First-principles data

When MgCd2Sc6In3 [C2/m, no. 12] is calculated with HSE06 hybrid DFT, the calculated E_gap is 0.00 eV.

When YAuZn2Ge [I4mm] is calculated with HSE06 hybrid DFT, the calculated E_gap is 0.00 eV.